Calculated properties

HF on unpassivated, bare Ta(110), associative (non-dissociative) adsorption at 0.81 nm⁻² / RPA@PBEsol//r2SCAN+rVV10 (remark: not checked against measurements; at best metastable, as a reacted form is lower in r2SCAN+rVV10) / E_ads (negative for stable adsorption) -0.08 eV